First-principles data

Ag, +0.8% uniaxial strain parallel to [111] by r2SCAN → mean density of states in a window of roughly ±0.2 eV centred on E_F 0.258 states/eV per atom, mean carrier speed at the Fermi energy 14.72 10⁵ m/s, Drude plasma energy ħω_p averaged over directions 9.314 eV, Drude plasma frequency for light polarized in the basal plane 9.325 eV, Drude ħω_p (c-axis component) 9.292 eV, direction-averaged ρλ 8.536 10⁻¹⁶ Ω m²; vs measured: unstrained Ag (Fm-3m): plasma energy = 9.1 eV (300 K, infrared Drude fit), plasma energy = 9.2 eV (Drude plasma energy), plasma energy = 8.88 eV (Drude fit to reflectance)
RhMoZrHf [P4mm], pressurized to 6 GPa by PBEsol → mean density of states in a window of roughly ±0.2 eV centred on E_F 0.810 states/eV per atom, mean carrier speed at the Fermi energy 3.402 10⁵ m/s
CdPd2Zr [Fm-3m] by LDA → mean density of states in a window of roughly ±0.2 eV centred on E_F 0.626 states/eV per atom, mean carrier speed at the Fermi energy 4.995 10⁵ m/s
TiHf2N2 [R-3m] by r2SCAN+SOC (remark: doubtful: the average over energy may be far from the value at the Fermi level itself, and can even change the other way) → mean density of states in a window of roughly ±0.2 eV centred on E_F 0.389 states/eV per atom
SnIn2Sb [R3m] by HSE06 → mean density of states in a window of roughly ±0.2 eV centred on E_F 0.386 states/eV per atom, mean carrier speed at the Fermi energy 8.814 10⁵ m/s
D019 Al3La by HSE06 (remark: doubtful) → mean density of states in a window of roughly ±0.2 eV centred on E_F 0.250 states/eV per atom
Sn2GePb5 [Pm], +1.5% (001) biaxial strain by HSE06 → mean density of states in a window of roughly ±0.2 eV centred on E_F 0.140 states/eV per atom, strain energy 3.671 meV per atom, average in-plane stress (tensile positive) 1.034 GPa
GaAlY6N2 [Fm-3m], +6.75% shear deformation between [110] and [001] by r2SCAN+SOC → mean density of states in a window of roughly ±0.2 eV centred on E_F 0.384 states/eV per atom, strain energy 20.80 meV per atom, shear stress 4.579 GPa
V2MoC2 [R-3m], keeping the ZrV2C2 lattice by PBEsol → mean density of states in a window of roughly ±0.2 eV centred on E_F 0.880 states/eV per atom
Pd2Ba2SiGe5 [Amm2] by LDA → mean density of states in a window of roughly ±0.2 eV centred on E_F 0.340 states/eV per atom
Sn2Cu2Ca [C2/m], -0.5% uniaxial strain parallel to [001] by HSE06 → mean density of states in a window of roughly ±0.2 eV centred on E_F 0.282 states/eV per atom
PtGaGe [F-43m], on the lattice of CoGaGe by PBEsol → mean density of states in a window of roughly ±0.2 eV centred on E_F 0.288 states/eV per atom, mean carrier speed at the Fermi energy 10.08 10⁵ m/s
GaAu6Nb [P4/mmm] by WC → mean density of states in a window of roughly ±0.2 eV centred on E_F 0.741 states/eV per atom
LaRu2Si2N [I4/mmm], +1.5% uniaxial strain along [110] by PBEsol → mean density of states in a window of roughly ±0.2 eV centred on E_F 0.276 states/eV per atom, strain energy 1.882 meV per atom, uniaxial normal stress (compression negative) 2.547 GPa
Ti2VPt [P4/mmm], on the lattice of Hf2VPt by r2SCAN → mean density of states in a window of roughly ±0.2 eV centred on E_F 1.162 states/eV per atom, mean carrier speed at the Fermi energy 3.133 10⁵ m/s, Drude plasma energy ħω_p averaged over directions 4.726 eV, Drude plasma frequency for light polarized in the basal plane 5.270 eV, Drude ħω_p (c-axis component) 3.385 eV, direction-averaged ρλ 8.761 10⁻¹⁶ Ω m²
MgZr2ScN [P4/mmm], +0.8% (001) biaxial strain by rSCAN → mean density of states in a window of roughly ±0.2 eV centred on E_F 0.451 states/eV per atom, strain energy 1.957 meV per atom, average in-plane stress (tensile positive) 2.171 GPa
Au2CaAs2 [I4/mmm] by r2SCAN+SOC → mean density of states in a window of roughly ±0.2 eV centred on E_F 0.306 states/eV per atom
B35 FeGe by r2SCAN+SOC → mean density of states in a window of roughly ±0.2 eV centred on E_F 0.513 states/eV per atom, maximum site-projected spin moment 2.397 μ_B, maximum absolute m_orb over all atomic sites 0.048 μ_B; vs measured: ordered moment = 1.7 μB (hexagonal, for Fe, neutron diffraction)
CuRh2Si [P4/mmm] by rev-vdW-DF2 → mean density of states in a window of roughly ±0.2 eV centred on E_F 0.413 states/eV per atom, mean carrier speed at the Fermi energy 4.604 10⁵ m/s
Sc2TeSe [P-6m2] by rSCAN → mean density of states in a window of roughly ±0.2 eV centred on E_F 0.645 states/eV per atom, mean carrier speed at the Fermi energy 3.069 10⁵ m/s
VZr2B4 [Immm], keeping the Ta2VB4 lattice by r2SCAN → mean density of states in a window of roughly ±0.2 eV centred on E_F 0.354 states/eV per atom
Ni2CaSi [Pmmn], keeping the BaNi2Si lattice by vdW-DF-cx → mean density of states in a window of roughly ±0.2 eV centred on E_F 0.486 states/eV per atom
Sc2HfSnC [P4/mmm] by r2SCAN → mean density of states in a window of roughly ±0.2 eV centred on E_F 0.503 states/eV per atom, Drude plasma energy ħω_p averaged over directions 3.686 eV, Drude plasma frequency for light polarized in the basal plane 3.606 eV, Drude ħω_p (c-axis component) 3.841 eV, direction-averaged ρλ 16.08 10⁻¹⁶ Ω m², basal-plane ρλ 16.75 10⁻¹⁶ Ω m²
VSeCl [C2/m] by TM → mean density of states in a window of roughly ±0.2 eV centred on E_F 0.791 states/eV per atom, spin polarization near the Fermi level 11.61 %, maximum site-projected spin moment 1.454 μ_B